[r²SCAN] BAs in F-43m, under a constant hydrostatic pressure of 8 GPa, in tension along [111], other stresses relaxed, stress and strain counted from the hydrostatic state: min. phonon freq. (15% tensile strain, small-supercell q-points, excl. Γ acoustic modes, imaginary if < 0) = 4.50 THz
[r²SCAN] Hf in P63/mmc, in tension along [10-10], other stresses relaxed (remark: past the first instability in r2SCAN): min. phonon freq. (7.5% tensile strain, small-supercell q-points, excl. Γ acoustic modes, imaginary if < 0) = -0.81 THz, min. phonon freq. (12.5% tensile strain, small-supercell q-points, excl. Γ acoustic modes, imaginary if < 0) = -1.25 THz, min. phonon freq. (20% tensile strain, small-supercell q-points, excl. Γ acoustic modes, imaginary if < 0) = -1.40 THz
[r²SCAN] zirconium nitride (ZrN) in Fm-3m, relaxed [100] tensile loading at a fixed hydrostatic pressure of 8 GPa, with the pressurized crystal as the stress and strain reference (remark: past the first instability in r2SCAN): min. phonon freq. (10% tensile strain, small-supercell q-points, excl. Γ acoustic modes, imaginary if < 0) = -1.78 THz, min. phonon freq. (12.5% tensile strain, small-supercell q-points, excl. Γ acoustic modes, imaginary if < 0) = -7.17 THz
[r²SCAN] vanadium aluminum carbide (V2AlC) in P63/mmc, MAX structure, stretched along [2-1-10] with every other stress component held at zero (remark: run without spin, though a magnetic state lies lower at the highest stress; past the first instability in r2SCAN): min. phonon freq. (20% tensile strain, small-supercell q-points, excl. Γ acoustic modes, imaginary if < 0) = -2.27 THz